Calculated properties

r2SCAN run on AuCu3-type ThSn3 [Pm-3m], -3% biaxial strain in the (001) plane finished: density = 9.302 g/cm³, mean distance to the nearest neighbour = 3.253 Å, shortest distance from Th to its first shell of neighbours = 3.253 Å, longest distance from Th to its first shell of neighbours = 3.383 Å, strain normal to the (001) plane = 4.596 % [expt.: unstrained ThSn3 (L12, Pm-3m): density 9.3 g/cm³ (298 K, X-ray powder diffraction)]
PBE run on WRuIr2O8 [Pmmm], -4.5% biaxial strain in the (001) plane finished: lattice constant a = 2.986 Å, lattice constant b = 6.191 Å, lattice constant c = 6.731 Å, density = 10.64 g/cm³, mean distance to the nearest neighbour = 1.923 Å, shortest distance from Ru to its first shell of neighbours = 1.863 Å
PBEsol run on Cu3Al2S6 [R3] finished: density of states within about 0.4 eV of the Fermi level = 0.517 states/eV per atom
PBEsol run on Co2AgAu [P-6m2], +0.75% uniaxial strain along [1-100] finished: net magnetic moment = 0.91 μB per atom